First-principles data

Compound & Case & Functional & Remark & Result \\
\hline
AgGaP2S6 monolayer, CuInP2S6 structure type & geometry optimization started from a polar phase & DFT-LDA & not checked against measurements; it has no polar well & E_VBM − E_vac (top side) -5.849 eV; conduction band edge Ec relative to the vacuum level on the upper side -4.474 eV \\
otherwise clean Si(111)-2×2 with adatoms & band of the bend of GeH bonded to three Si (mixed with the bend of SiH bonded to four Si; 2 modes per cell) at the reacting site before the step H* + H* → H2(g) (at an adatom and the nearest rest atom (Si-H and Ge-H)), 1.5 nm² cell & rev-vdW-DF2 & not checked against measurements & per-cell infrared absorption intensity for light polarized normal to the surface 0.0 km/mol \\